Simulation summary

According to rev-vdW-DF2, the surface reaction NH3(ads) + Cl(ads) → NH2(ads) + HCl(ads) on Mo(110) bearing 8.9 preadsorbed Cl per nm² (surface cell area 1.12 nm²) (remark: this method missed its lab check on clean surfaces' barriers; the layer rearranges into a higher form than its reference, and a lower one may exist; the barrier may be too high, as the path starts above the reactants' lowest state) has an activation barrier from the separately adsorbed reactants of 1.13 eV.
According to RPBE//rev-vdW-DF2, the elementary step CH3CH2OH* + F* → CH3CH2O* + HF* on Ru(0001) (remark: a lower minimum lies just before the saddle) has an activation barrier from the separately adsorbed reactants of 0.15 eV.